LDA (VWN) run on Ga2La (P6/mmm) finished: DOS near EF (about ±0.2 eV) = 0.567 states/eV per atom, ⟨vF⟩ = 4.498 10⁵ m/s
DFT (r2SCAN) run on β-Sn (I41/amd), at 4.5 GPa finished: DOS near EF (about ±0.2 eV) = 0.411 states/eV per atom, ⟨vF⟩ = 13.87 10⁵ m/s
PBE+D3 run on RbN2 (I4/mmm) finished: DOS near EF (about ±0.2 eV) = 0.740 states/eV per atom, ⟨vF⟩ = 3.014 10⁵ m/s, single-crystal elastic constant C11 = 18.19 GPa, single-crystal elastic constant C12 = 19.77 GPa, single-crystal elastic constant C13 = 0.67 GPa, single-crystal elastic constant C33 = 76.62 GPa
DFT (r2SCAN) run on EuGe2-type calcium disilicide finished: DOS near EF (about ±0.2 eV) = 0.157 states/eV per atom, ⟨vF⟩ = 6.553 10⁵ m/s, polarization-averaged intraband plasma energy = 2.957 eV, ωp (basal plane) = 3.199 eV, intraband plasma energy for polarisation parallel to the c axis = 2.400 eV, direction-averaged ρλ = 39.38 10⁻¹⁶ Ω m²